Calculated properties

## a single Ti adatom on monolayer h-BN under 1.5% of biaxial tension
GGA-PBEsol results
remark: the same calculation in r2SCAN+rVV10 missed its lab check on metal adatoms; a closer site of lower spin may have been missed
ΔE_ads from the free atom (negative = exothermic): -1.213 eV

## Re adatom on bare TaC(100)
r²SCAN+rVV10 results
remark: this method missed its lab check on metal adatoms; functionals disagree on its spin
ΔE_ads from the free atom (negative = exothermic): -4.267 eV

## Co/ML-WSe₂ (single adatom) at 1.5% biaxial tension
rev-vdW-DF2 results
remark: the same calculation in r2SCAN+rVV10 missed its lab check on metal adatoms; the adatom is metastable, as it's lower once it enters or rearranges the surface
ΔE_ads from the free atom (negative = exothermic): -2.148 eV

## Rh adatom on Zn(0001)
r²SCAN+rVV10 results
remark: this method missed its lab check on metal adatoms; the adatom is partly embedded, or the surface buckles under it
ΔE_ads from the free atom (negative = exothermic): -4.167 eV